First-principles data

When orthorhombic ordered ZrNbAl0.5Ga0.5 (space group Cmcm) is calculated with r2SCAN, the N(E) within ~0.4 eV of E_F is 0.762 states/eV per atom and the largest normal-mode wavenumber at the simulation cell's Brillouin-zone center is 336.5 cm-1.

When rhombohedral ordered PbS0.2Se0.4Te0.4 (space group R3m) is calculated with r2SCAN, the volume per atom is 30.9 Å^3/atom.

When rhombohedral H6O2ICl (space group R3m) (biaxially strained by -3% in the (0001) plane, cell otherwise fixed) is calculated with r2SCAN+D3(BJ), the min. optical phonon freq. at Γ (imag. as negative) is 83.19 cm-1.

We ran HSE06 on RbAlS2 (space group Ama2) and found that its cell parameter a is 5.817 Å, its length of lattice vector b is 12.44 Å, its c-axis lattice parameter is 7.187 Å, its ρ_calc is 2.255 g/cm3, its mean nearest-neighbor separation is 2.528 Å and its mean Rb–neighbor distance (12 nearest neighbors) is 3.830 Å.